Calculated properties

When a vacancy of Ga in wurtzite GaN (P63mc) (charge -2, spin 1/2, about Cs symmetry, nucleus: Ga with 4 N at 1.94 to 1.96 Å, 4.74 Å from the atom with the most spin, mean of 2 alike) is calculated with r2SCAN on HSE06 geometries, the quadrupole coupling eQVzz/h of ⁶⁹Ga is 2.97 MHz and the net spin on the atom (in its Voronoi cell) is 0.003 electrons.